DFT results

aqueous [Ru(NH3)2(OH)(H2O)3]⁺ (octahedral, singlet) was studied in B3LYP-D4/C-PCM with no outer waters, where its bond length from Ru to ammonia equals 2.103 Å, its bond length from Ru to hydroxide equals 2.079 Å, its shortest bond length from Ru to water equals 2.207 Å and its longest bond length from Ru to water equals 2.227 Å.